Ba-site Sr in In₂YBa in P4/mmm (site fraction 1/8) was studied in r2SCAN meta-GGA, where its a-axis lattice constant equals 3.977 Å, its unit-cell edge length c equals 8.035 Å, its average of the 14 shortest interatomic distances from the doping site equals 3.795 Å and its relative variation of the volume per atom equals -0.789 %.